Calculated properties

At the r2SCAN level, Co3Yb (R-3m) shows a net magnetic moment of 1.21 μB/atom.
At the PBEsol, at 300 K with vibrations level, Lu3TaO4N2 (P1) shows a volume at 300 K with vibrations by PBEsol of 13.43 Å³ per atom.
According to r2SCAN, ordered Na0.5Li1.5CoGa3 (P6/mmm) (nonmagnetic calculation) has a volume of 14.5 Å³/atom.
According to r2SCAN+rVV10, La2GeI2 (P63/mmc) has a formation energy of -1.36 eV/atom.
At the r2SCAN level, europous sulfate (I-42m) shows a formation energy of -2.34 eV/atom.
As measured, SbF3 (orthorhombic, Ama2) has a density of 4.38 g/cm³ (298 K). At the r2SCAN+D4 level, antimony(III) fluoride (I-43m) shows a density of 3.65 g/cm³ and an energy above competing phases of 43 meV/atom.
At the a fit to the RPA's screening (on r2SCAN's bands) level, zircon-type hafnium orthosilicate shows an inverse range of the screening of 1.48 Å⁻¹.
At the r2SCAN level, Co2Y2GeC (Immm) shows a volume of 16.8 Å³/atom.